First-principles data

Formula	Case	Functional	Remark	Activation energy for migration of interstitial C along [-101] [eV]	Activation energy for migration of interstitial C along [1-21] [eV]
C diffusion along the coincidence interface of Rh(111) with bcc Ta(110)	matched at 6:5 surface cells, rotated by 19.5°, Ta strained by -0.4% and -2.4%	GGA-PBEsol	the same calculation in r2SCAN missed its lab check; an idealized interface; the defect probably lies lower away from the interface	0.77	0.77